Simulation summary

* trigonal Tl₃Pd₂ (space group P-3m1, trigonal), -2.4% biaxial strain in the (10-10) plane: hybrid DFT (HSE06) calculated band gap 0.0 eV
* cubic AlNiCoNb (space group F-43m, cubic), -1% uniaxial strain along [111]: hybrid DFT (HSE06) calculated band gap 0.0 eV
* L10 CuAu (space group P4/mmm, tetragonal), -1% uniaxial strain along [100]: DFT (r2SCAN) lowest optical phonon at the zone centre (negative if imaginary) 133.8 cm⁻¹
* β-tellurium(VI) oxide, -1.6% biaxial strain in the (10-10) plane: HSE03 calculated smallest direct gap 2.949 eV